DFT results

[HSE06] Mo2NiW3 (Amm2), (110) facet, 7.8 Å film: density of states within about 0.2 eV of the Fermi level = 0.615 states/eV per atom
[r²SCAN] rock-salt hafnium mononitride (Fm-3m), Cl replacing N (Cl_N), 1 in 27: density of states within about 0.4 eV of the Fermi level = 0.313 states/eV per atom
[vdW-DF] Br6IrNaRb2 (P-3m1), (10-10) facet, 6.4 Å film: electron affinity = 2.7 eV
[r²SCAN] Cl2Cs2F4Pt (I4/mmm), Ba replacing Cs (Ba_Cs), 1 in 8 (remark: doubtful): substitution energy = -2.2 eV
[PBEsol] Ta2WB2, (100) film, about 12 Å thick (on the ordered crystal's own axes), with Ti for the outermost Ta: work function = 4.1 eV
[HSE06] ordered PbS0.4Te0.6 (R-3m): computed widest gap near the Fermi level = 1.011 eV, computed gap between filled and empty levels = 1.011 eV
[vdW-DF3-opt1] AlCu4Pt3 (R3m) (remark: doubtful: it includes the strain energy of another functional's geometry): formation energy = -0.1 eV per atom
[rSCAN] AlMg3Sc4 (P4/mmm), neutral Sc on the Al site (Sc_Al), 32-atom cell: density of states within about 0.4 eV of the Fermi level = 0.994 states/eV per atom
[HSE12s] Hf4O, (010) slab, about 14 Å thick, with Ti for the outermost Hf: largest spin moment on one atom = 1.191 μB
[r²SCAN] Br4FrK2Rb (P2/m): volume = 41 Å³ per atom
[HSE06] MoO2Sc (R-3m), (11-20) facet, 7.6 Å film (remark: doubtful: a missing or small moment may come from starting with too little spin, or none): computed band gap = 0.0 eV
[PBEsol] HfZrZn4 (Immm): elastic Debye temperature = 367.2 K
[HSE06] Cd2CsKSb2 (P-3m1), (11-20) facet, 9.6 Å film: surface energy = 0.3 J/m²
[PBEsol] IrRuSc2 (Fm-3m), (110) facet, 6.7 Å film: work function = 4.4 eV
[HSE06+D3(BJ)] Sb2S2Te (R3m), sheet, 1 layer: computed band gap = 1.4 eV
[r2SCAN+SOC] Cu2Ta (P6/mmm), (11-20) facet, 4.2 Å film: work function = 4.7 eV